First-principles data

| Formula | Symmetry | Case | Method | Theoretical widest band gap in the vicinity of the Fermi level [eV] | Theoretical E$_{LUMO}$ − E$_{HOMO}$ [eV] |
|---|---|---|---|---|---|
| PbN2S2 | P212121, no. 19 | neutral S_Pb, 40-site supercell | B1WC | 1.461 | 1.461 |